Simulation summary

Ba₅Sr₂, (11-20) thin film, about 10 Å thick ({110} on the underlying cubic axes), with La for the outermost Ba
functional: HSE06
theoretical bandgap: 0.00 eV